Formula, Symmetry, System, Functional, Result
Zr2Si2AsTe, P4/nmm, -, r²SCAN, density 6.23 g/cm³; energy above competing phases 54 meV/atom; cohesive energy 5.15 eV/atom; states at Fermi level 0.31 per eV per atom
Ba7Cu4Ir4O24Pd, Cmm2, -, r2SCAN+U, net magnetic moment 0.00 μB per atom
CScZr, R3, -, r²SCAN, shear modulus 80 GPa; Young's modulus 194 GPa
Li6Nb7O14, P6_3/m, (0001) slab, r²SCAN, adsorption energy of whole H2O in r2SCAN -0.91 eV
GeMgNi2, Pnma, -, r²SCAN, calculated band gap 0.00 eV
C4PaTh3, R-3m, -, r2SCAN+rVV10, shear modulus 76 GPa; Young's modulus 194 GPa
Rh3Sc4Sn, Amm2, -, r²SCAN, formation energy -0.84 eV per atom
TlCu2Se2, I4/mmm, -, r²SCAN, density 7.63 g/cm³; energy above competing phases -42 meV/atom; cohesive energy 3.31 eV/atom; states at Fermi level 0.43 per eV per atom
Ac5Ni6Rh4B10C5, I-4m2, -, r²SCAN, density 8.93 g/cm³; energy above competing phases 27 meV/atom; cohesive energy 6.04 eV/atom; states at Fermi level 0.25 per eV per atom
Ba2CuWO6, I4/mmm, -, r2SCAN+U, density 7.61 g/cm³; energy above competing phases 4 meV/atom
Au2Mn3Pt7, C222_1, -, r²SCAN, formation energy -0.43 eV per atom
GdY17FeGa5O36, Cm, -, r²SCAN, volume 13.3 Å³ per atom
Ba2Fe2GeO7, P2_1, -, r2SCAN+U, largest atomic moment 3.75 μB; magnetisation 0.00 T; lead of parallel spins over the best other order -130 meV per magnetic atom
CuHfTi, P6_3/mmc, (10-13) slab, r²SCAN, work function 3.71 eV
NiSiV, P4/nmm, -, r²SCAN, volume 12.4 Å³ per atom
rhombohedral Ca3O5Si, R3m, -, "an estimate of Ce³⁺'s light (r2SCAN+U ΔSCF and a learned potential's force constants, scaled to measurement)", estimated energy of Ce³⁺'s 5d-4f emission 2.50 eV